Compound  Space group  Functional  Result
B1 Ca2 Ir1  R3m  r2SCAN+rVV10  average QTAIM charge of Ir -1.66 e; average QTAIM charge of B -0.09 e
Ba1 Fe3 O12 P3  Imma  r2SCAN+U  number of 2p electrons per oxygen atom in filled states 5.1; centre of gravity of the occupied O 2p states with respect to the top of the valence band -4.69 eV